DFT results

With PBEsol Born charges, we obtain for the cell's unreacted O-H bonds (2, held in place) around the step O-H* + MoO2Cl2 → O-MoO2Cl* + HCl on Si(100)-(2×1), with one OH and one H on each dimer, and every OH on the same side of the row (1.2 nm² cell) (remark: not checked against measurements; rough, from few k-points) a ΣI_IR of their stretches (before the step, E ∥ surface normal) of 35 km/mol.
With PBEsol Born charges, we obtain for the cell's unreacted O-H bonds (5, held in place) around the step O-Hf(C5H5)(NMe2)2* → O-HfH(C5H5)(NMe2)* + MeN=CH2 (earlier: HfCp(NMe2)3 binds at O-H and loses NMe2 as HNMe2) on α-cristobalite SiO2(101) with 4.9 single silanols per nm² (1.6 nm² cell) (remark: not checked against measurements; rough, from few k-points) a ΣI_IR of their stretches (before the step, E ∥ surface normal) of 14 km/mol.
With PBEsol Born charges, we obtain for the cell's unreacted O-H bonds (2, held in place) around the step O-H* + Hf(NMe2)4 → O-Hf(NMe2)3* + HNMe2 on OH/H-terminated Ge(100)-(2×1) (one of each per dimer, all OH on the same side of the dimer row) (1.3 nm² cell) (remark: not checked against measurements; rough, from few k-points) a ΣI_IR of their stretches (before the step, E ∥ surface normal) of 29 km/mol.